DFT results

r2SCAN+rVV10 gives Se1 Sn1 Te1 (space group #12) a C11 of 28.2 GPa, a C12 of 19.5 GPa, a C13 of 26.6 GPa, a C22 of 82.4 GPa, a C23 of 26.8 GPa and a C33 of 63.6 GPa. r2SCAN meta-GGA gives Al4 Ge2 Ni1 Y2 (space group #139) a C11 of 180 GPa, a C12 of 56.7 GPa, a C13 of 47.1 GPa, a C33 of 212 GPa, a C44 of 60.7 GPa and a C66 of 76.7 GPa. r2SCAN meta-GGA gives B2 Ca1 O6 Sc1 (space group #148) a C11 of 219 GPa, a C12 of 86.9 GPa, a C13 of 77.1 GPa, a C33 of 122 GPa, a C44 of 45.3 GPa and a C14 of 21.2 GPa. r2SCAN meta-GGA gives Al1 Mg1 Rh1 Ti1 (space group #216) a C11 of 186 GPa, a C12 of 118 GPa and a C44 of 105 GPa. r2SCAN meta-GGA predicts that lithium metasilicate (space group #36) has a C44 of 76.1 GPa, a C55 of 57.4 GPa and a C66 of 42.0 GPa. r2SCAN meta-GGA gives Ag3 F3 Mo1 O3 (space group #146) a C11 of 110 GPa, a C12 of 86.4 GPa, a C13 of 48.7 GPa, a C33 of 52.5 GPa, a C44 of 9.6 GPa and a C14 of -1.6 GPa. r2SCAN+rVV10 gives Al1 Ba2 Te5 Y1 (space group #36) a C11 of 72.2 GPa, a C12 of 18.8 GPa, a C13 of 26.5 GPa, a C22 of 43.0 GPa, a C23 of 24.1 GPa and a C33 of 45.8 GPa. r2SCAN+rVV10 predicts that C10H12Br10S8 (space group #2) has a C24 of 0.1 GPa, a C25 of 0.4 GPa, a C26 of 1.6 GPa, a C34 of -1.4 GPa, a C35 of -1.4 GPa and a C36 of -0.8 GPa. r2SCAN+rVV10 gives C20H28N6O6 (space group P-1) a C11 of 29.0 GPa, a C12 of 8.4 GPa, a C13 of 14.9 GPa, a C22 of 19.6 GPa, a C23 of 11.1 GPa and a C33 of 26.4 GPa. r2SCAN meta-GGA gives Ca2 Ir2 Mg1 Sn3 (space group #8) a C46 of 2.2 GPa. r2SCAN meta-GGA gives B1 Co2 Ni1 Sc1 (space group #123) a C11 of 352 GPa, a C12 of 55.9 GPa, a C13 of 53.3 GPa, a C33 of 335 GPa, a C44 of 60.3 GPa and a C66 of 64.0 GPa. r2SCAN meta-GGA predicts that Ca1 Cu1 Zn3 (space group #63) has a C44 of 30.8 GPa, a C55 of 14.4 GPa and a C66 of 29.5 GPa. r2SCAN meta-GGA gives Ga3AlN4 (space group Pm) a C11 of 404 GPa, a C12 of 96.6 GPa, a C13 of 96.9 GPa, a C22 of 374 GPa, a C23 of 134 GPa and a C33 of 373 GPa. r2SCAN meta-GGA predicts that plutonium(IV) selenite (space group #14) has a C46 of 8.5 GPa. r2SCAN+U gives Bi1 Ni1 O6 Sc2 (space group #146) a C11 of 264 GPa, a C12 of 136 GPa, a C13 of 111 GPa, a C33 of 209 GPa, a C44 of 69.4 GPa and a C14 of 2.4 GPa. r2SCAN meta-GGA predicts that Nb2 O8 Zn1 Zr1 (space group #3) has a C11 of 278 GPa, a C12 of 130 GPa, a C13 of 149 GPa, a C22 of 207 GPa, a C23 of 97.7 GPa and a C33 of 290 GPa.